Computed values

| Formula | System | Method | Remark | Isotropic hyperfine constant a(²⁹Si) [MHz] | ²⁹Si anisotropic hyperfine parameter b (with A∥ = a + 2b) [MHz] |
|---|---|---|---|---|---|
| c-silicon | Co<sub>Si</sub> center, charge -1, spin 1, about Cs symmetry, nucleus: Si with 1 Co at 2.31 Å and 3 Si at 2.34 to 2.35 Å, 2.31 Å from the atom with the most spin | DD-PBE0 on HSE06 geometries | the isotropic part lacks core polarization | -19.8 | -4.81 |